DFT results

compound & symmetry & case & functional & remark & result \\
\hline
AuAgFr2Cl6 & I4/mmm, no. 139 & - & DFT (PBEsol) & - & lowest optical phonon frequency at Γ (imaginary shown as negative) 32.41 cm⁻¹ \\
Mn3Fe3PtNi & P4mm & V substituting for Mn (next to 4 Fe, 4 Mn and 4 Ni), 1 in 12 & DFT (PBEsol) & doubtful & energy of substitution -0.37 eV \\
Zn6S2Se3Te & P-4m2, no. 115 & neutral vacant Zn site (Va(Zn)) (site 2 of 3), 24-atom cell, from the pure elements & r2SCAN meta-GGA & doubtful: the cell, or its vacuum, may be too small for this result & formation enthalpy 2.38 eV \\
GaNiFe2 & I4/mmm, no. 139 & - & PET-OMat-S (machine-learned potential) & - & Voigt–Reuss–Hill shear modulus 46.29 GPa; Young's modulus (Voigt–Reuss–Hill average) 125.5 GPa; C11 167.7 GPa; C12 159.1 GPa; C13 109.8 GPa; C33 209.0 GPa \\